First-principles data

model 2 of the a-SiO₂/a-InGaZnO₄ interface with a nearby O vacancy and added N, 1.3 Å into the a-InGaZnO₄ from interface 2
functional: HISS
remark: one site in one model; the glass itself may hold the carrier; includes a wider rearrangement of the stack; the same calculation in HSE06 missed its lab check
(+2/-1) charge transition level above the VBM of amorphous InGaZnO₄: 2.66 eV